Computed values

Within DFT-r2SCAN, PbZn4Te5 (space group I-4m2, #119) is found to have a mean atomic volume of 31.7 Å³/atom.
Within DFT-PBEsol, Ag2Ta2Se5S (space group Cm) (-2% uniaxial strain along [010]) is found to have a mean atomic volume of 20.0 Å³/atom.
Within HSEsol, Mg3CdSn2S6 (space group P4mm) is found to have a calculated minimum vertical band gap of 1.312 eV.
Co4CuAl5 (space group R-3m, #166) (+2% biaxial strain in the (0001) plane) was studied in DFT-PBEsol, where its mean atomic volume equals 11.9 Å³/atom.